Calculated properties

With RPBE//rev-vdW-DF2, we obtain for the reaction Rh(C2H4)2(Cp)* → Rh(cyclo[CCHCHCHCH])(C2H4)2* + H* on Rh(211) precovered with 15.7 H per nm² (in-plane cell area 1.78 nm²) (remark: any barrier to entering the layer is left out) an E_TS relative to the gas-phase reactant of 1.28 eV.
Calculations on HCOOH* dissociation to COOH* and H* on the Ru(0001) surface with 1.9 preadsorbed EtCp ligands per nm² (in-plane cell area 1.59 nm²) with r2SCAN+rVV10//rev-vdW-DF2 (remark: the same calculation in rev-vdW-DF2 missed its lab check on clean surfaces' barriers; any barrier to entering the layer is left out) yield an E_TS relative to the gas-phase reactant of -0.77 eV.
With RPBE//rev-vdW-DF2, we obtain for the reaction HCOOH* → HCOO* + H* on Mo(110) precovered with 10.7 O per nm² (1.12 nm² cell) (remark: the layer has a lower arrangement that the search missed; counts from the reactant's rearranged layer; the top may be too high, as its layer is in a higher form than the reactant's; any barrier to entering the layer is left out) an E_TS relative to the gas-phase reactant of 0.90 eV.
With RPBE//rev-vdW-DF2, we obtain for the reaction MoOBr4* → MoBr4* + O* on Si-terminated tetragonal MoSi2(112) (remark: a lower path, on which other bonds change too, may exist; only an estimate, as no saddle converged) an E_TS relative to the gas-phase reactant of -1.24 eV.
With RPBE//rev-vdW-DF2, we obtain for the reaction Ir(MeCp)(chd)* → Ir(chd)* + (MeCp)* on Ir(111) precovered with 1.2 (MeCp) per nm² (1.61 nm² cell, chd: 1,3-cyclohexadiene) (remark: the path may rise further; any barrier to entering the layer is left out; only an estimate, as no saddle converged) an E_TS relative to the gas-phase reactant of 2.61 eV.